Computed values

compound & space group & system & functional & remark & calculated smallest direct gap [eV] & measured \\
\hline
AgCuZnGeTe$_4$ & I$\bar{4}$ & -1.5% equibiaxial strain in (001) & HSE06 & doubtful & 0.442 & - \\
GaAl$_2$Sb$_3$ & Imm2 & - & HSE06 & - & 1.646 & - \\
CdSe & P2$_1$/m & at p = 1.5 GPa & PBEsol & doubtful: the gap is so narrow that the bands may be crossed or inverted & 0.225 & CdSe (P63mc) at ambient pressure: band gap 1.8 eV (0 K) \\
Cu$_3$NbSe$_3$Te & R3m & - & r2SCAN+SOC & - & 1.818 & - \\